Simulation summary

the gas-phase ion-pair formation e⁻ + InEt2 → InEt⁺ + C2H5⁻ + e⁻ | B2GP-PLYP-D3(BJ)//ωB97X-D3(BJ) (remark: not checked against measurements) | thermodynamic energy threshold E_thr at 0 K: 8.06 eV
a shorted capacitor of polar (Pca21) Hf0.5Zr0.5O2 (001) between Ti-ended TiN(111) electrodes, 8 cation planes thick, ordered alloy, rock-salt TiN strained to fit the film, abrupt single-domain model, polarization counted from cubic fluorite, with 1/2 O removed for each outermost cation at its top interface | spin-polarized r²SCAN+rVV10 on geometries relaxed without spin (remark: not checked against measurements) | Eup − E_down per unit area: -0.02 J m⁻²
elementary step CCN* → C2* + N* at the Ni/Si-terminated (111) surface of NiSi | r²SCAN+rVV10//rev-vdW-DF2 (remark: the same calculation in rev-vdW-DF2 missed its lab check) | ETS − EIS, with the adsorbed reactant as initial state: 1.76 eV
Ir_6 cluster on monolayer MoS2, putative global minimum, unreacted with the surface | r²SCAN+rVV10 (remark: this method missed its lab check; rests on an intact structure that is metastable against reacting with the surface) | fragmentation energy into adsorbed clusters of 4 and 2 atoms: 3.37 eV | fragmentation energy into adsorbed clusters of 3 and 3 atoms: 3.84 eV
the gas-phase dissociative electron attachment e⁻ + Co(CO)(NO)(PF3) → Co(CO)(NO)⁻ + PF3 | PBE0-D3(BJ)//ωB97X-D3(BJ) (remark: not checked against measurements) | thermodynamic energy threshold E_thr at 0 K: -0.25 eV
gas-phase oxidative-addition pathway from IrH(CO)3 + HCl to IrH2Cl(CO)3 | CCSD(T)//ωB97X-D3(BJ) (remark: the same calculation in ωB97M-V missed its lab check on transition metals' reaction enthalpies) | molar reaction enthalpy ΔrH at T = 298 K: -86.4 kJ/mol
RuAl in Pm-3m, #221, surface step running in the [010] direction on the (100) facet with aluminum termination, unreconstructed, one layer high, from the vicinal (301) surface with terraces 8.9 Å wide, second lowest-energy edge termination in PBEsol at midway chemical potentials, whose least coordinated atom is Al with 8 neighbours, with 0.5 fewer Al atoms per period than the crystal and its terraces would have | r²SCAN+rVV10 on rescaled PBEsol geometries (remark: such dipoles came out smaller than the few measured ones) | step-induced dipole moment μ per edge repeat (μ > 0 lowers the work function): -0.629 D
amorphous oxide with a metal composition of In:Ga:Zn = 1:1:2, Zn atom (bonded to 4 O at 1.93 to 2.01 Å), undefected host, quenched structure no. 6 | LAK on r²SCAN geometries (remark: such values missed their lab check; a learned potential made the glass) | ⁶⁷Zn C_Q: 23.6 MHz
elementary step Mo(NH2)I2* + H* → Mo(NH2)I* + HI* on β-Mo2N(001) with mixed Mo/N termination | optB88-vdW//rev-vdW-DF2 (remark: this method puts whole depositions too far uphill; the program warned about an electronic state) | ΔrE for separately adsorbed species: 1.82 eV
polar o-HfO2 with 3.12% of the cations replaced by Mg and 1.56% of the O sites left vacant as compensation, (111) layer under equibiaxial strain of -1%, one Hf31MgO63 special quasi-random cell, domain-wall-free switching through Pbcm with oxygen displaced across the cation layers | r²SCAN+rVV10 (remark: not checked against measurements) | ferroelectric switching barrier: 155.8 meV per formula unit | relative energy of the reversed state (initial state = 0, dopants not redistributed): 0.4 meV per formula unit | c-axis spontaneous polarization, half the polarization change on switching: 66.0 μC/cm² | out-of-plane spontaneous polarisation: 38.9 μC/cm²
monoclinic Ga2O3, Fe at the Ga position, charge 0, spin 5/2, on the Ga site with 6 O at a mean 2.00 Å, about Cs symmetry, nucleus: O with 2 Ga at 1.83 Å and 1 Fe at 1.96 Å, 1.96 Å from the atom with the most spin | r²SCAN on HSE06 geometries | ¹⁷O quadrupole coupling constant: 5.61 MHz | local spin population from Voronoi analysis: 0.125 electrons
reaction Ru(dmbd)(CO)3* → Ru(CO)3* + dmbd* on Ru(0001) precovered with 0.6 dmbd per nm², 1.59 nm² cell, dmbd: 2,3-dimethylbutadiene | harmonic transition-state theory on optB88-vdW//rev-vdW-DF2 (remark: the same calculation in rev-vdW-DF2 missed its lab check on clean surfaces' barriers; a ligand is bound by another atom than usual; DFT didn't follow the whole path; may be too fast, as any rise to the separated fragments isn't counted) | log10 of the forward rate constant in s⁻¹ at 200 °C: -0.8 | log10 of the forward rate constant in s⁻¹ at 300 °C: 1.6 | log10 of the forward rate constant in s⁻¹ at 400 °C: 3.4
bare (110) face of tungsten, HfCl4 adsorbed on a full inhibitor layer of acetic acid (bound by AcOH → C2H3O2* + ½ H2; 7.4 per nm²), in-plane cell area 1.48 nm² | optB88-vdW//r²SCAN+rVV10 (remark: not checked against measurements) | molecular E_ads, negative for exothermic adsorption: -1.00 eV
bare Ta(110), ordered monolayer of the carboxylic acid C9H18O2 (R-COOH → RCOO* + ½ H2, R = octyl), 4.35 molecules per nm², 1 per cell | rev-vdW-DF2 (remark: a carboxylate has bent over, and binds through its carbon too) | number of gauche dihedrals in the tail chains: 0 per cell | average number of bonds formed with the substrate: 9 per molecule | mean molecule–substrate oxygen–tantalum bond distance: 2.32 Å | mean molecule–substrate carbon–tantalum bond distance: 2.50 Å
free-standing ZrO2 slab (parent phase: tetragonal P42/nmc, orientation: (100), cation layers: 8), hkl in the 3.6 × 3.6 × 5.2 Å cell setting, 3 NH3/37 Å² adsorbed on each face | r²SCAN+rVV10 (remark: not checked against measurements) | effective coordination number in cation layer 1 from the surface, averaged over both faces: 6.25 | effective coordination number in cation layer 2 from the surface, averaged over both faces: 6.95 | effective coordination number in cation layer 3 from the surface, averaged over both faces: 6.6 | effective coordination number in cation layer 4 from the surface, averaged over both faces: 6.65
gas-phase dissociative electron attachment e⁻ + SiHMe3 → SiHMe2⁻ + CH3 | CCSD(T)//ωB97X-D3(BJ) (remark: not checked against measurements) | thermodynamic energy threshold E_thr at 0 K: 2.90 eV